Ni2BiTe (space group P-6m2) by r2SCAN+rVV10 -> net magnetic moment μ 0.00 μB/atom
Hf2RuAl3 (space group P63/mmc), (10-10) surface by r2SCAN meta-GGA -> electron work function 3.78 eV